| Crystal | Space group | Functional | Enthalpy of formation [eV/atom] |
|---|---|---|---|
| NaSr3CrRu2ReO16 | P-4m2 | r²SCAN | -2.01 |